{"compound": "Nb₄Ba₂LiNaO₁₂", "space_group": "#139", "method": "r²SCAN", "lattice parameter a [Å]": 8.031, "c-axis lattice parameter [Å]": 8.063, "volumetric mass density [g/cm3]": 5.544, "⟨d_NN⟩ [Å]": 2.161}